Simulation summary

With r2SCAN+U, we obtain for LaCrMoO6 (P-31c) an effective density of valence states at 300 K of 2.9e+20 per cm³, a distance to the next valence band of its spin of 0.00 eV and a distance to the valence top of the other spin of 1.39 eV.

Calculations on orthorhombic Al₂Ra₂O₅ (Ima2) with DFT-r2SCAN yield a mean Bader basin volume (Ra) of 24.6 Å³, a mean Bader basin volume (Al) of 3.9 Å³ and a mean Bader basin volume (O) of 14.9 Å³.

With DFT-r2SCAN, we obtain for monoclinic Co₃Y₄C₅ (C2/m) an electrons per atom (filled shells, Y 4d) of 2.0, a band centre from the Fermi level (filled shells, Y 4d) of -2.87 eV, an electrons per atom (filled shells, Co 3d) of 7.7, a band centre from the Fermi level (filled shells, Co 3d) of -2.05 eV, an electrons per atom (filled shells, C 2p) of 3.3 and a band centre from the Fermi level (filled shells, C 2p) of -4.83 eV.

With DFT-r2SCAN, we obtain for 119Sn Mössbauer spectroscopy of orthorhombic Sn₂InIr₂RhY₃ (Amm2) an isomer shift against CaSnO3 or SnO2 (Sn) of 1.67 mm/s, a quadrupole splitting (Sn) of 0.26 mm/s, a field gradient Vzz (Sn) of -2.78 ×10²¹ V/m² and a field gradient's asymmetry (Sn) of 0.83.

With DFT-r2SCAN, we obtain for MoPt2 (Cmcm) an electrons per atom (filled shells, Mo 4d) of 5.1, a band centre from the Fermi level (filled shells, Mo 4d) of -3.13 eV, an electrons per atom (filled shells, Pt 5d) of 8.8 and a band centre from the Fermi level (filled shells, Pt 5d) of -4.10 eV.

Calculations on Y5RhZn4 (P4/mmm) with DFT-r2SCAN yield a field gradient Vzz (Rh) of -0.48 ×10²¹ V/m² and a field gradient's asymmetry (Rh) of 0.00.

With DFT-r2SCAN, we obtain for orthorhombic MoNbBa₂N₅ (Cmc2₁) a formation energy of -0.99 eV per atom.

With DFT-r2SCAN, we obtain for hexagonal Al₃PdZr₂ (P6₃/mmc) a mean Bader charge (Zr) of 1.12 e, a mean Bader charge (Pd) of -2.75 e and a mean Bader charge (Al) of 0.17 e.